{"formula": "Ti3NbCu2", "sg": "#123", "case": "+2.4% biaxial strain parallel to (100)", "xc": "DFT-PBEsol", "density of states within about 0.2 eV of the Fermi energy [states/eV per atom]": 1.425, "average in-plane normal stress (+ tensile, − compressive) [GPa]": -1.532}
{"formula": "Al3B2N3As2", "sg": "#160", "xc": "mTASK", "density of states within about 0.2 eV of the Fermi energy [states/eV per atom]": 0.121}